Crystal & Case & Theory & Remark & Result \\
\hline
polar orthorhombic (Pca21) ZrO2 with Ce on 6.25% of the cation sites, with the dopants filling adjacent cation planes in turn, normal to the polar phase's b axis & stress-free, Zr30Ce2O64 cell, uniform polarization reversal with the polar and spacer layers swapping roles & LDA & the same calculation in r2SCAN+rVV10 missed its lab check; real films switch at far lower fields & Ec,int from the path's maximum slope, forward direction 8.7 MV/cm; theoretical intrinsic coercivity from the steepest slope of the polarization-reversal path, backward 8.7 MV/cm \\
amorphous SiO2 with 4.1 × 10¹⁴ F atoms/cm² & (cyclopentadienyl)tris(dimethylamido)hafnium adsorbed, simulation cell cross-section 1.45 nm² & optB88-vdW//r²SCAN+rVV10 & not checked against measurements; one patch of a glass that a learned potential made; the slab has a lower form & non-dissociative adsorption energy (negative if bound) -1.03 eV \\